According to DFT-r2SCAN, Nb$_{4}$CuGaC$_{2}$ [P$\bar{6}$m2] has a Nb-4d N(E$_{F}$) per eV per Nb atom of 0.69, a Cu-3d N(E$_{F}$) per eV per Cu atom of 0.20, a Ga-4s N(E$_{F}$) per eV per Ga atom of 0.005, a Ga-4p N(E$_{F}$) per eV per Ga atom of 0.070 and a C-2p N(E$_{F}$) per eV per C atom of 0.044.
According to DFT-r2SCAN, Cu2Cr3TiS8 [R-3m] has a Cu-3d N(E$_{F}$) per eV per Cu atom of 0.47, a Cr-3d N(E$_{F}$) per eV per Cr atom of 0.34, a Ti-3d N(E$_{F}$) per eV per Ti atom of 0.19 and a S-3p N(E$_{F}$) per eV per S atom of 0.35.
At the DFT-r2SCAN level, ordered Ba$_{0.5}$Ca$_{1.5}$Ag [C2/m] shows a Ba-5d N(E$_{F}$) per eV per Ba atom of 1.05, a Ca-3d N(E$_{F}$) per eV per Ca atom of 0.58 and an Ag-4d N(E$_{F}$) per eV per Ag atom of 0.022.
According to DFT-r2SCAN, Y$_{3}$Rh$_{7}$Ge$_{4}$ [C2/m] has an Y-4d N(E$_{F}$) per eV per Y atom of 0.40, a Rh-4d N(E$_{F}$) per eV per Rh atom of 0.39, a Ge-4s N(E$_{F}$) per eV per Ge atom of 0.030 and a Ge-4p N(E$_{F}$) per eV per Ge atom of 0.26.